Computed values

CF3C(O)CCOH(ads) on Ir(211)
functional: optB88-vdW//rev-vdW-DF2
remark: the same calculation in rev-vdW-DF2 missed its lab check on binding energies
adsorption Gibbs free energy ΔG_ads(T, p) at T = 200 °C and p = 10 Pa, harmonic approximation: -2.64 eV
adsorption Gibbs free energy ΔG_ads(T, p) at T = 300 °C and p = 10 Pa, harmonic approximation: -2.32 eV
adsorption Gibbs free energy ΔG_ads(T, p) at T = 400 °C and p = 10 Pa, harmonic approximation: -1.99 eV

a-Si2N2O (1.7 NH2 nm⁻², 3.4 OH nm⁻², 3.4 NH nm⁻²), etch step (*NH)2(*O)Si(OH) + HF(g) + H2O(g) → (*NH)(*O)SiF(OH) + *NH2 + H2O(g) (HF breaking the Si-N back bond, with H2O as the proton's relay), fourfold-coordinated Si, initially 1.62/1.66 Å from its O neighbors and 1.70/1.73 Å from its N neighbors, 1.73 Å bond dissociates, 1.18 nm² simulation cell
functional: HSE06-D3(BJ)//r2SCAN+rVV10
remark: not checked against measurements; one patch of a glass that a learned potential made; one site of one small amorphous model; the surface is metastable, as it has a lower form
E_coads (both molecules before reaction, negative when bound): -1.33 eV
ΔEr for the most favorable site identified (isolated reactants → isolated products): -1.10 eV

c-Si, S_Si-O_i complex, q = 0, point group Cs
functional: PBEsol at r2SCAN's lattice
mean bond length d_O–Si from the defect O to its 2 nearest Si atoms (64-atom host supercell, 1×1×1 k-mesh): 1.680 Å
mean bond length d_S–Si from the defect S to its 2 nearest Si atoms (64-atom host supercell, 1×1×1 k-mesh): 2.238 Å

an O vacancy in amorphous In-Ga oxide (In:Ga = 3:1), 180-atom sample no. 5
functional: r2SCAN + transition-state theory
remark: a learned potential made the glass; not checked against measurements; corrected for the glass's own relaxation
activation energy of diffusion for the defect in the +2 charge state, 100–400 °C: 1.36 eV
lg(D0 / cm² s⁻¹), charge state +2, Arrhenius fit over 100–400 °C: -1.5

(111) face of TiN with NH filling all positions of the missing next nitrogen layer
functional: r2SCAN ΔSCF on r2SCAN+rVV10 geometries
remark: its lab check passed, but had no case like this; an idealized termination
Fermi-referenced N 1s binding energy of the interior line in the bulk, calibrated using one measured line: 397.22 eV

bare TiSi2 (001) substrate (C54 phase), C atom (bonded to 3 H and In, and to Ti of the surface) of intact adsorbed InMe3, adsorbate coverage of 0.64 per nm²
functional: r2SCAN on r2SCAN+rVV10 geometries
remark: the thin slab distorts; the surface is metastable, as it has a lower form; at best metastable, as a reacted form is lower
ground-state partial charge on C from Bader analysis: -0.62 e
Bader atomic charge q(C) in the core-hole final state, hole charge counted: -1.24 e
change in adsorbate Bader electron population from the ground state to the core-hole state (overestimates electron transfer): 0.53

In-Ga-Zn oxide (amorphous, 1:4:1 metal atomic ratio), Ga atom (neighbours O at 1.88, 1.95, 1.96 and 2.17 Å; H at 1.58 Å; nearest metal Ga at 3.06 Å; 1.58 Å from the defect) at an O vacancy holding one H (charge +1; as H on metal; the missing O was bonded to 1 In and 2 Ga; nearest metals Ga at 1.9 Å, In at 2.5 Å, Ga at 2.9 Å, Ga at 2.9 Å and Ga at 3.3 Å)
functional: LAK ΔSCF on r2SCAN geometries
remark: not checked against measurements; a learned potential made the glass; without the cell's charged background, about 0.2 eV higher per unit of positive charge
Ga 2p core-level binding energy shift relative to the Ga average in the defect-free film: -0.27 eV

the reaction Ru(dmpd)2* + H* → Ru(dmpd)* + Hdmpd* on Ru(0001) precovered with 5.0 H per nm², 1.59 nm² cell, Hdmpd: 2,4-dimethyl-1,3-pentadiene, dmpd: 2,4-dimethylpentadienyl
functional: rev-vdW-DF2
remark: this method missed its lab check on clean surfaces' barriers; the search may have missed a lower arrangement of the layer; the barrier may be too low, as DFT didn't follow the whole path; DFT didn't follow the whole path
activation energy relative to the separately adsorbed reactants: 0.90 eV

Be-doped wurtzite ZnO with Be on 25% of cation sites, (0001) film, +3% biaxial strain, one Zn36Be12O48 SQS, single-domain
functional: r2SCAN+rVV10
remark: not checked against measurements
elastic constant C11: 221 GPa
elastic constant C12: 110 GPa
elastic constant C13: 108 GPa
elastic constant C33: 199 GPa
elastic constant C44: 57 GPa

Ge–Si oxidation reaction between HO2⁻ and the GeH(SiH3)F–SiH3 molecular cluster model of SiGe in aqueous solution, 3 additional explicit water molecules, 1 M etchant, stepwise oxidation, alternative to the lowest pathway found
functional: LC-ωPBE-D3(BJ)/SMD//B3LYP-D4
remark: this method missed its lab check; ωB97M-V's barriers for Ge and SiGe are far above those from measured etch rates
activation free energy at 25 °C (largest rise from the reactants or any earlier minimum): 70.5 kJ mol⁻¹

HfO2 in Pca21, Al on Hf's site, charge +1, spin 1, about C1 symmetry, nucleus: Al with 6 O at 1.92 to 2.02 Å, part of the defect, 1.96 Å from the atom with the most spin
functional: DD-PBE0 on HSE06 geometries
remark: a lower, rearranged state exists; the electron may be partly the host's own; the isotropic part lacks core polarization
isotropic component of the aluminum-27 hyperfine interaction: -20.2 MHz
b(²⁷Al) = (A∥ − A_iso)/2: -0.42 MHz

amorphous InGaZnO4 surface at a coverage of 6.9 OH per nm², adsorbed product of the step O-H* + AlMe3 → O-AlMe2* + CH4, adsorbate coverage of 0.86 per nm²
functional: r2SCAN on r2SCAN+rVV10 geometries
remark: one small patch, and a learned potential made the glass; the surface is metastable, as it has a lower form; the product may have lower forms
adsorbate-induced vacuum level shift relative to the adsorbate-free surface: 0.39 eV

rhombohedral YOF in R-3m, no. 166, Gd_Y center
functional: r2SCAN meta-GGA
remark: this charge state isn't settled
dNN(Gd–F) at q = +2: 2.17 Å
distance of the Gd atom from the lattice site, charge +2: 0.22 Å
dNN(Gd–O) at q = +1: 2.27 Å
distance of the Gd atom from the lattice site, charge +1: 0.01 Å

MoO2F(a) → MoO2(a) + F(a) on the Mo(110) surface with a preadsorbed oxygen density of 10.7 atoms/nm², surface cell area 1.12 nm²
functional: harmonic transition-state theory on rev-vdW-DF2
remark: this method missed its lab check on clean surfaces' barriers; the layer rearranges into a higher form than its reference, and a lower one may exist; the layer has a lower arrangement that the search missed; the barrier may be too high, as the path starts above the reactants' lowest state; the surface itself rearranges
log₁₀ of the forward rate constant kf (s⁻¹) at 200 °C: -11.1
log₁₀ of the forward rate constant kf (s⁻¹) at 300 °C: -7.1
log₁₀ of the forward rate constant kf (s⁻¹) at 400 °C: -4.2
base-10 logarithm of the per-site reverse rate constant in s⁻¹ at 300 °C and unit coverages: 2.3

Rh in Fm-3m, no. 225, tensile axis ∥ [111], all other σij = 0
functional: r2SCAN meta-GGA
elastic modulus E in the small-strain limit: 481 GPa

cubic Laves phase Be2Ta, crystal structure from r2SCAN
functional: LAK
ρ₀ × λ, isotropic constant electron mean free path: 15.5 ×10⁻¹⁶ Ω m²